iron oxychloride (FeOCl) [Pmmn, orthorhombic] was studied in HSE06 hybrid DFT (remark: in its own antiferromagnetic order), where its magnetic moment per atom equals 0.0 μ_B/atom.